First-principles data

DFT-HSE06 run on cesium lutetium fluoride Cs3LuF6 in Fm-3m finished: energy of formation = -3.40 eV/atom